Simulation summary

## Sc₄Sb₃S (Cmmm), in the unit cell of Sc₄As₃S
MACE-MPA-0 (machine-learned potential) results
remark: without LO-TO splitting
highest Γ-point phonon frequency: 337 cm^-1

## D022 NbPd₃, ε_biax = -0.5% in the (110) plane
WC results
D(E) averaged from about 0.2 eV below to about 0.2 eV above E_F: 0.478 states/eV per atom
average band velocity magnitude at E_F: 4.512 10⁵ m/s

## AgIn₄AlTe₈ (P4̄2m)
DFT (PBEsol) results
remark: doubtful
orientationally averaged effective hole mass (harmonic average): 0.189 m₀

## Na₂LiZr₃Rh₃Sn₃ (Imm2)
HISS results
orientationally averaged effective hole mass (harmonic average): 0.488 m₀
modulus of rigidity (Hill average): 71.97 GPa
E_VRH: 183.0 GPa
highest Gamma-point phonon wavenumber of the calculated cell: 405.6 cm^-1
mixing enthalpy with respect to F4̄3m LiZrRhSn and F4̄3m NaZrRhSn: 4.739 meV/atom
Poisson's ratio (Hill): 0.271

## ZrMo₂AlN₄ (P3m1)
HISS+SOC results
calculated band gap E_g: 0.00 eV

## LaZn₄Pd (F4̄3m)
DFT (PBEsol) results
average volume per atom: 17.1 Å³ per atom

## PtPdSi (P4/nmm)
vdW-DF-cx results
D(E) averaged from about 0.2 eV below to about 0.2 eV above E_F: 0.146 states/eV per atom

## Rb2ZrCl2I4 (C2/m), +1.5% biaxial strain in the (001) plane
DFT (r2SCAN) results
remark: without LO-TO splitting
highest Γ-point phonon frequency: 308 cm^-1